DFT results

With HISS, we obtain for Au substituting for Zn in ZnWO4 in P2/c (1 in 4) (remark: doubtful) a calculated largest energy gap near the Fermi level of 2.176 eV.
Calculations on CaP in No. 189 with HSE yield a calculated largest energy gap near the Fermi level of 1.006 eV and a calculated energy gap between occupied and unoccupied states of 1.006 eV.
Calculations on a neutral Se vacancy (next to 2 Mn and 2 V) in VMn2Se3 in Pm (24-atom cell) with HISS yield a calculated largest energy gap near the Fermi level of 0.881 eV, a calculated energy gap between occupied and unoccupied states of 0.881 eV, a total spin magnetic moment of the cell of 0.000 μ_B and a maximum site-projected spin moment of 4.474 μ_B.
Calculations on K2HTiF7 in P21/m with BEEF-vdW yield a calculated largest energy gap near the Fermi level of 5.022 eV and a calculated energy gap between occupied and unoccupied states of 5.022 eV.
With r²SCAN, we obtain for a mercury-on-gallium substitution (site 6 of 6) in AsGa6In2P7 in No. 160 (1 in every 18 substituted) a calculated largest energy gap near the Fermi level of 1.103 eV and a calculated energy gap between occupied and unoccupied states of 0.000 eV.
With r²SCAN, we obtain for a neutral nitrogen monovacancy (next to 1 S and 1 V) in Cl2N3S2V in No. 2 (supercell size: 32 atoms) a calculated largest energy gap near the Fermi level of 0.678 eV and a calculated energy gap between occupied and unoccupied states of 0.678 eV.
With r²SCAN, we obtain for Cd2LiPb5Te8 in No. 1 (far configuration) a calculated largest energy gap near the Fermi level of 0.723 eV and a calculated energy gap between occupied and unoccupied states of 0.000 eV.
Calculations on a bromine-on-oxygen substitution (site 1 of 3) in CrFO4Y in No. 12 (1 in every 16 substituted) with HSE yield a calculated largest energy gap near the Fermi level of 2.767 eV, a calculated energy gap between occupied and unoccupied states of 2.767 eV, a total spin magnetic moment of the cell of 1 μ_B and a maximum site-projected spin moment of 0.812 μ_B.
With DD-RSH-CAM, we obtain for Al3As4In in No. 25 a calculated largest energy gap near the Fermi level of 2.055 eV and a calculated energy gap between occupied and unoccupied states of 2.055 eV.
With revM06, we obtain for a neutral N interstitial in BaBe2N2 in I4/mcm (30-atom cell) a calculated largest energy gap near the Fermi level of 3.111 eV, a calculated energy gap between occupied and unoccupied states of 3.111 eV, a total spin magnetic moment of the cell of 1 μ_B and a maximum site-projected spin moment of 0.310 μ_B.
With r²SCAN, we obtain for Cd substituting for Zn (site 2 of 2) in HgZn3Se4 in Pmn21 (8.33% Cd) a calculated largest energy gap near the Fermi level of 1.066 eV and a calculated energy gap between occupied and unoccupied states of 1.066 eV.
Calculations on SSe3Zn4 in No. 115 with GW (G₀W₀@r2SCAN) yield a calculated largest energy gap near the Fermi level of 2.560 eV and a calculated energy gap between occupied and unoccupied states of 2.560 eV.
With r2SCAN0, we obtain for Ba2MnO6U in No. 225 (remark: doubtful) a calculated largest energy gap near the Fermi level of 2.700 eV.
Calculations on Ir substituting for Co in Sr3CoC3N3 in P63/m (1 in 4) with Hartree-Fock yield a calculated largest energy gap near the Fermi level of 5.990 eV and a calculated energy gap between occupied and unoccupied states of 5.990 eV.
With HSE, we obtain for As substituting for Se (site 1 of 8) in TlSbSe2 in P1 (1 in 16) a calculated largest energy gap near the Fermi level of 0.667 eV and a calculated energy gap between occupied and unoccupied states of 0.000 eV. As measured, undoped TlSbSe2 (monoclinic, P21) has a band gap of 0.82 eV (single crystal).
With DD-PBE0, we obtain for an iridium-on-nickel substitution in ilmenite-type NiO3Ti (1 in every 8 substituted) a calculated largest energy gap near the Fermi level of 1.651 eV, a calculated energy gap between occupied and unoccupied states of 0.000 eV, a total spin magnetic moment of the cell of 13 μ_B and a maximum site-projected spin moment of 1.625 μ_B.